We ran PET-MAD-S 1.6 (machine-learned potential) on the (11-20) surface of Li3N (P6/mmm) (12.6 Å film) and found that its surface energy per unit area is 0.89 J m⁻².
We ran LAK on ZnSn2O5(001) (Cmcm) (15.6 Å thin film) (remark: doubtful: it includes the strain energy of another functional's geometry) and found that its surface energy per unit area is 1.87 J m⁻².